{"compound": "MgIrP", "space_group": "Pnma, #62", "system": "P_Mg^0 center, 24-atom cell", "method": "HSE06", "near-Fermi-level density of states (DOS, window half-width ≈ 0.4 eV) [states/eV per atom]": 0.246}
{"compound": "HfZrSbAs", "space_group": "P6_3mc, #186", "system": "Ti_Zr center, 1 in 8", "method": "GGA-PBEsol", "near-Fermi-level density of states (DOS, window half-width ≈ 0.4 eV) [states/eV per atom]": 0.309}